B2GP-PLYP-D3(BJ)//ωB97X-D3(BJ) gives the splitting of a free BiOCl molecule into neutral BiO and Cl fragments (remark: not checked against measurements) a bond dissociation energy at 0 K of 2.82 eV.
B2GP-PLYP-D3(BJ)//ωB97X-D3(BJ) gives the gas-phase dissociation IrCp(CO)(PF3) → IrCp(CO) + PF3 (remark: not checked against measurements; a ground state's spin is unsure) a bond dissociation energy at 0 K of 3.29 eV.
B2GP-PLYP-D3(BJ)//ωB97X-D3(BJ) predicts that the gas-phase dissociation ZrCl2(OMe) → ZrCl(OMe) + Cl (remark: not checked against measurements; a ground state's spin is unsure) has a bond dissociation energy at 0 K of 5.41 eV.
ωB97M-V//ωB97X-D3(BJ) predicts that the gas-phase dissociation AlBr3(SMe2) → AlBr2(SMe2) + Br (remark: not checked against measurements) has a bond dissociation energy at 0 K of 4.51 eV.